First-principles data

[hybrid DFT (HSE06)] Sr2ZrRuO6 [I4/m], F substituting for O (4-fold site), 8.33% F: net spin moment of the cell = 3 μB, largest spin moment on one atom = 1.534 μB